Simulation summary

Formula & Symmetry & Method & V(300 K) from PBEsol including phonons [Å^3/atom] \\
\hline
Mo$_2$PdAl$_2$B$_2$ & Cmmm, orthorhombic & PBEsol, at 300 K with vibrations & 11.93 \\
La3Y & Pm-3m & PBEsol, at 300 K with vibrations & 33.57 \\